DFT results

Crystal & System & Functional & Remark & Shortest Mn-Cu distance from the solute [Å] & Bader charge of the Mn solute [e] & Hirshfeld magnetic moment of the Mn solute [μB] & Voronoi volume of the Mn solute [Å³] \\
\hline
solute Mn at the Σ9 (111)/($\bar{1}$$\bar{1}$5) asymmetric grain boundary ([1$\bar{1}$0] tilt axis) in fcc copper & optimal segregation site, A = 1.00 nm² per solute atom & r2SCAN & - & 2.55 & 0.74 & 4.05 & 13.1 \\
Mn at the Cu/TaN coincidence phase boundary, (111) plane of Cu against the Ta-terminated (0001) plane of WC-type TaN & most stable site, solute coverage 1 atom per 0.66 nm², 4:3 coincidence cell, 30° rotation, TaN strained -0.6% and -0.6% & r2SCAN & an idealized interface, with no sites tried inside the TaN & 2.52 & 0.69 & 3.85 & 11.9 \\